At the ωB97M-V/SMD//B3LYP-D4 level, the first intermediate in the aqueous cleavage of the Si-O bond of Si(OH)2F-OSiH3 (a cluster model of SiO2) by HF with HCl (3 further explicit waters, etchant at 1 mol/L, its parts already together, associative path; at this point: adduct) shows a Si-O Wiberg bond order (bond to the leaving group) of 0.70, an intrinsic atomic orbital charge on the central Si of 1.97 e and an intrinsic atomic orbital charge on the leaving O of -1.02 e.
At the r2SCAN-D4/SMD//B3LYP-D4 with 12 explicit outer waters level, the substitution step from [Ta(HPO4)(OH)3(H2O)2] + H3PO4 to [Ta(H2PO4)2(OH)3(H2O)] + H2O in water (ligand, in any protonation state: phosphate) (remark: not checked against measurements, and ωB97M-V/SMD's mean absolute error on binding constants is 1.8 log units) shows a log10 of the equilibrium constant at 25 °C of -3.2.
According to rev-vdW-DF2, the surface step H2O* + I* ⟶ HI* + OH* on tetragonal MoSi2(112) terminated by Si (remark: not checked against measurements) has a reaction energy (each species adsorbed separately) of 0.36 eV.
At the RPBE//rev-vdW-DF2 level, CH3CHC(O)CHC adsorbed on Ru(0001) (remark: the same calculation in rev-vdW-DF2 missed its lab check) shows a formation energy (against CH4(g), H2O(g) and H2(g)) of 6.11 eV.